Simulation summary

rhombohedral CsCa2NaCl6 in No. 146 by PBEsol → shear modulus (Hill average) 10.25 GPa, Young's modulus (Hill average) 27.01 GPa, elastic constant C11 37.79 GPa, elastic constant C12 17.51 GPa, elastic constant C13 19.11 GPa
tetragonal AlGaCu2Ca in No. 119 by PET-OMAD-S (machine-learned potential) → shear modulus (Hill average) 31.06 GPa, Young's modulus (Hill average) 81.68 GPa, elastic constant C11 111.9 GPa, elastic constant C12 40.66 GPa, elastic constant C13 62.18 GPa, elastic constant C33 112.1 GPa
Hf2SnSSe5 in P3m1 by PET-OMAD-S+D3(BJ) (machine-learned potential) → shear modulus (Hill average) 28.20 GPa, Young's modulus (Hill average) 69.78 GPa, elastic constant C11 118.5 GPa, elastic constant C12 28.49 GPa, elastic constant C13 18.14 GPa, elastic constant C33 58.22 GPa
Tl2SBr2Cl4 in I4/mmm by PET-OMAD-S (machine-learned potential) → shear modulus (Hill average) 9.69 GPa, Young's modulus (Hill average) 24.95 GPa, highest zone-centre vibration of the computed cell 333.7 cm⁻¹, Poisson's ratio (Hill average) 0.287, longitudinal speed of sound in a polycrystal 2.476 km/s, transverse speed of sound in a polycrystal 1.353 km/s
tetragonal AgPt2Ru in No. 123 by PET-OMAD-S (machine-learned potential) → shear modulus (Hill average) 93.09 GPa, Young's modulus (Hill average) 243.7 GPa, elastic constant C11 383.6 GPa, elastic constant C12 114.2 GPa, elastic constant C13 158.8 GPa, elastic constant C33 286.6 GPa
monoclinic AgCuSiSe3 in No. 4 by B3LYP → shear modulus (Hill average) 21.42 GPa, Young's modulus (Hill average) 55.98 GPa, highest zone-centre vibration of the computed cell 427.7 cm⁻¹, Poisson's ratio (Hill average) 0.307, longitudinal speed of sound in a polycrystal 3.931 km/s, transverse speed of sound in a polycrystal 2.075 km/s
triclinic Ga4Pb3BaO10 in No. 1 by r2SCAN → shear modulus (Hill average) 31.41 GPa, Young's modulus (Hill average) 81.39 GPa, Poisson's ratio (Hill average) 0.296, longitudinal speed of sound in a polycrystal 3.880 km/s, transverse speed of sound in a polycrystal 2.090 km/s
cubic AgPdHf2 in No. 225 by MACE-MPA-0 (machine-learned potential) → shear modulus (Hill average) 24.88 GPa, Young's modulus (Hill average) 69.86 GPa, elastic constant C11 132.8 GPa, elastic constant C12 115.2 GPa, elastic constant C44 48.24 GPa, Poisson's ratio (Hill average) 0.404
Ca4AsSeSCl in I-4m2 by PBEsol → shear modulus (Hill average) 32.80 GPa, Young's modulus (Hill average) 80.29 GPa, highest zone-centre vibration of the computed cell 225.8 cm⁻¹, energy of mixing from Ca4AsS2Cl and Ca4AsSe2Cl in the I4/mmm structure 1.364 meV/atom, Poisson's ratio (Hill average) 0.224, longitudinal speed of sound in a polycrystal 5.322 km/s
tetragonal Cu2TaScCa in No. 119 by PBEsol → shear modulus (Hill average) 19.47 GPa, Young's modulus (Hill average) 54.16 GPa, elastic constant C11 113.8 GPa, elastic constant C12 58.87 GPa, elastic constant C13 77.02 GPa, elastic constant C33 92.12 GPa
hexagonal LiSrSi in No. 194 by PET-OMat-S (machine-learned potential) → shear modulus (Hill average) 19.83 GPa, Young's modulus (Hill average) 48.82 GPa, elastic constant C11 64.19 GPa, elastic constant C12 14.55 GPa, elastic constant C13 20.80 GPa, elastic constant C33 37.41 GPa
rhombohedral ZnHg4SeTe4 in No. 160 by Stillinger-Weber (force field) → shear modulus (Hill average) 16.14 GPa, Young's modulus (Hill average) 43.40 GPa, elastic constant C11 72.22 GPa, elastic constant C12 36.51 GPa, elastic constant C13 32.64 GPa, elastic constant C33 69.78 GPa
cubic CrMgBa2O6 in No. 225 by PBEsol → shear modulus (Hill average) 80.66 GPa, Young's modulus (Hill average) 202.2 GPa, Poisson's ratio (Hill average) 0.253, longitudinal speed of sound in a polycrystal 6.346 km/s, transverse speed of sound in a polycrystal 3.648 km/s
tetragonal Al4AgSi in No. 123 by PET-OMat-S (machine-learned potential) → shear modulus (Hill average) 24.78 GPa, Young's modulus (Hill average) 67.19 GPa, elastic constant C11 111.7 GPa, elastic constant C12 55.39 GPa, elastic constant C13 60.60 GPa, elastic constant C33 122.8 GPa
LuPdAs in Pnma by PET-OMat-S (machine-learned potential) → shear modulus (Hill average) 50.05 GPa, Young's modulus (Hill average) 130.2 GPa, highest zone-centre vibration of the computed cell 204.0 cm⁻¹, Poisson's ratio (Hill average) 0.301, longitudinal speed of sound in a polycrystal 4.076 km/s, transverse speed of sound in a polycrystal 2.177 km/s
hexagonal CuCaSi2 in No. 194 by MACE-MPA-0 (machine-learned potential) → shear modulus (Hill average) 22.28 GPa, Young's modulus (Hill average) 60.59 GPa, elastic constant C11 121.6 GPa, elastic constant C12 99.69 GPa, elastic constant C13 37.80 GPa, elastic constant C33 89.30 GPa